Computed values

(101) face of alpha-cristobalite SiO2 carrying 4.9 hydroxyls per square nanometre as single silanols, O atom (in C12H14O3Y; bonded to 2 O) of the adsorbed product of the step O-Y(MeCp)2* + O3 → O-Y(MeCp)(MeCpO3)* (earlier: Y(MeCp)3 binds at O-H and loses MeCp as MeCpH), surface coverage 0.61 nm⁻²
functional: r²SCAN+rVV10
remark: the product may have lower forms
minimum O–O bond length: 1.43 angstrom
longest O–O bond: 1.44 angstrom
vertical distance above the highest heavy atom of the adsorbate-free surface: 2.3 angstrom